First-principles data

crystal, space group, case, functional, remark, formation energy E_f of the defect with charge -1 for a Fermi level at the top of the valence band [eV], formation energy E_f of the defect with charge -2 for a Fermi level at the top of the valence band [eV]
MgGeSb2, I-42d, "Mg on Ge's site, in the growth that favours it most", r²SCAN+rVV10 with HSE06 band edges, further charges may be stable, 1.53, 1.75